First-principles data

With PBE+D3(BJ), we obtain for MoTaS4 in P-6m2 a volume of 18 Å³/atom. With HSE06 hybrid DFT, we obtain for a 2D form of BiSbSe3 (two layers, parallel, Se over a deeper Se) a calculated band gap of 0.7 eV. With DFT-LDA, we obtain for TaWSe4 in P-6m2 a density of states within about 0.4 eV of the Fermi level of 0.372 states/eV per atom. With PET-OMat-S (machine-learned potential), we obtain for ZrNbCN in Pmm2 (2 + 2 superlattice) a shear modulus (Hill average) of 158.9 GPa and a Young's modulus (Hill average) of 392.6 GPa. Calculations on Bi2FeRuO6 in R3 (1 + 1 superlattice) with MACE-MPA-0 (machine-learned potential) yield a bulk modulus of 78 GPa. With PET-OMAD-S+D3(BJ) (machine-learned potential), we obtain for Ga2ScAlAs4 in Pc (2 + 2 superlattice) a volume of 23 Å³/atom. Calculations on ordered PbSnSTe0.5Se0.5 in Pm (1 + 1 superlattice) with DFT (PBEsol) yield a volume of 27 Å³/atom. With rVV10, we obtain for ordered Ta0.5Nb0.5MoS4 in Pm (1 + 1 superlattice) a volume of 19 Å³/atom.